Calculated properties

Within PBEsol+DMFT, a substitutional hafnium impurity at the scandium site (Hf(Sc)) in tetragonal ScMn2Ga4 [I4/mmm, tetragonal] (1/4 substitution) is found to have a long-time d-shell moment in the paramagnet (maximum over sites) of 2.045 μB and a max. d-shell μ_inst of 2.710 μB. rhombohedral LaIrNi2 [R3m, rhombohedral] was studied in PBEsol+DMFT, where its long-time d-shell moment in the paramagnet (maximum over sites) equals 0.099 μB, its max. d-shell μ_inst equals 1.047 μB and its mass enhancement factor equals 1.295. The (100) surface of tetragonal Rb2NaMnF6 [I4/mmm, tetragonal] (d_slab = 8.8 Å) was studied in PBEsol+DMFT, where its long-time d-shell moment in the paramagnet (maximum over sites) equals 3.919 μB and its max. d-shell μ_inst equals 3.970 μB. tetragonal Fe2Co2Ni [I4mm, tetragonal] was studied in PBEsol+DMFT, where its long-time d-shell moment in the paramagnet (maximum over sites) equals 1.823 μB and its max. d-shell μ_inst equals 2.390 μB. Within PBEsol+DMFT, hexagonal Co7B3 [P63mc, hexagonal] is found to have a long-time d-shell moment in the paramagnet (maximum over sites) of 0.574 μB and a max. d-shell μ_inst of 1.528 μB. Within PBEsol+DMFT, a neutral O vacancy (site 1 of 4) in LiNiSO4F [P-1] (32-atom cell) is found to have a long-time d-shell moment in the paramagnet (maximum over sites) of 1.905 μB and a max. d-shell μ_inst of 1.931 μB. Within PBEsol+DMFT, Bi substituting for In in Co3InN [Pm-3m] (1 in 7) is found to have a long-time d-shell moment in the paramagnet (maximum over sites) of 0.585 μB and a max. d-shell μ_inst of 1.505 μB. Within PBEsol+DMFT, a substitutional silicon impurity at the germanium site (Si(Ge)) in orthorhombic FeGaGe [Fddd, orthorhombic] (1/12 substitution) is found to have a long-time d-shell moment in the paramagnet (maximum over sites) of 0.841 μB and a max. d-shell μ_inst of 1.843 μB.